Calculated properties

clean Si(100)-p(2×2) with buckled dimers, C atom (in C6H7; bonded to 3 C, and to Si of the surface) of reacted Pt(MeCp)Me3 (split into C8H13Pt (on Si) and CH3 (on Si)), adsorbed at an areal density of 0.85/nm² / PBEsol ΔSCF on r²SCAN+rVV10 geometries (remark: its lab check passed, but had no case like this; other products may be lower) / BE(C 1s) relative to E<sub>vac</sub> of the surface prior to adsorption (single-line experimental calibration): 289.88 eV
silanol-terminated SiO<sub>2</sub> (α-cristobalite, (101) face) with 4.9 single ≡Si–OH sites per nm², C atom (in a molecule with no bond to the surface; bonded to 2 H and 2 C; one of 2 alike) of intact adsorbed (benzene)(1,3-cyclohexadiene)ruthenium, adsorbed at an areal density of 0.61/nm² / HSE06 ΔSCF on r²SCAN+rVV10 geometries (remark: its lab check passed, but had no case like this) / BE(C 1s) relative to E<sub>vac</sub> of the surface prior to adsorption (single-line experimental calibration): 289.97 eV
hydroxylated (-111) surface of monoclinic HfO<sub>2</sub> (2.3 terminal OH/nm², 2.3 bridging OH/nm², 2.3 H<sub>2</sub>O/nm²), C atom (in C2H3O2; bonded to 3 H and C) of reacted acetic acid (split into C2H3O2 (on Hf) and H (on O)), adsorbed at an areal density of 0.76/nm² / HSE06 ΔSCF on r²SCAN+rVV10 geometries (remark: its lab check passed, but had no case like this; other products may be lower) / BE(C 1s) relative to E<sub>vac</sub> of the surface prior to adsorption (single-line experimental calibration): 290.30 eV
hydroxylated α-Al2O3(0001), with 15.3 bridging OH per nm², C atom (in a molecule with no bond to the surface; bonded to H, O and 2 C) of intact adsorbed iPrOH, coverage 0.73 per nm² / PBEsol ΔSCF on r²SCAN+rVV10 geometries / BE(C 1s) relative to E<sub>vac</sub> of the surface prior to adsorption (single-line experimental calibration): 291.20 eV
adsorbate-free Ir(111), C atom (bonded to 3 F and C) of intact adsorbed CF3COOH, adsorbed at an areal density of 0.98/nm² / RPBE ΔSCF on r²SCAN+rVV10 geometries (remark: its lab check passed, but had no case like this) / BE(C 1s) relative to the Fermi edge with single-line experimental calibration: 290.76 eV
Ru(0001) slab with an ordered (2×2) overlayer of O adatoms in threefold hcp positions (¼ monolayer), C atom (in C5CrO5; bonded to O and Cr, and to 3 Ru of the surface; one of 2 alike) of reacted Cr(CO)6 (split into C5CrO5 (on Ru) and CO (on Ru)), adsorbed at an areal density of 0.99/nm² / PBEsol ΔSCF on r²SCAN+rVV10 geometries (remark: its lab check passed, but had no case like this; other products may be lower) / BE(C 1s) relative to the Fermi edge with single-line experimental calibration: 285.50 eV
adsorbate-free Mo(110), C atom (in C4F4; bonded to 2 C, and to 3 Mo of the surface) of reacted hexafluorobutadiene (split into C4F4 (on Mo) and 2 × F (on Mo)), adsorbed at an areal density of 0.89/nm² / r²SCAN ΔSCF on r²SCAN+rVV10 geometries (remark: its lab check passed, but had no case like this; other products may be lower) / BE(C 1s) relative to the Fermi edge with single-line experimental calibration: 283.61 eV
gaseous ethylbenzene (PhEt), C atom (bonded to H and 2 C; the 2nd highest in binding energy of 3 such), isolated gas-phase molecule / HSE06 ΔSCF on r²SCAN+rVV10 geometries / C 1s photoelectron peak position on a vacuum-referenced binding-energy scale calibrated with one experimental line: 290.07 eV / C 1s XPS peak shift in binding energy, referenced to C with 4 bonded H neighbours in CH<sub>4</sub> vapour: -0.77 eV
bare C54-TiSi2(001), C atom (bonded to 3 H and Ga) of intact adsorbed GaMe3, coverage 0.64 per nm² / PBEsol ΔSCF on r²SCAN+rVV10 geometries (remark: its lab check passed, but had no case like this; the thin slab distorts; the surface is metastable, as it has a lower form; at best metastable, as a reacted form is lower) / BE(C 1s) relative to the Fermi edge with single-line experimental calibration: 283.62 eV
bare W(110), C atom (in C4H9S; bonded to 2 H and 2 C; one of 2 alike) of reacted BuSH (split into C4H9S (on W) and H (on W)), coverage 0.88 per nm² / PBEsol ΔSCF on r²SCAN+rVV10 geometries (remark: its lab check passed, but had no case like this; other products may be lower) / BE(C 1s) relative to the Fermi edge with single-line experimental calibration: 284.77 eV
bare (100) face of TiN, C atom (bonded to N and 2 C; 4.2 Å above the adsorbate-free surface's top heavy atom) of intact adsorbed benzotriazole, adsorbed at an areal density of 0.86/nm² / PBEsol ΔSCF on r²SCAN+rVV10 geometries (remark: its lab check passed, but had no case like this; the hole is probably overscreened in this small cell; a charge-transfer final state, so the main line may lie higher) / BE(C 1s) relative to the Fermi edge with single-line experimental calibration: 286.52 eV